Computed values

compound; symmetry; method; elastic constant C13 [GPa]; elastic constant C33 [GPa]; elastic constant C44 [GPa]; Hill-averaged Poisson ratio
trigonal dititanium carbide; P-3m1; r2SCAN meta-GGA; 44.62; 275.7; 18.78; 0.326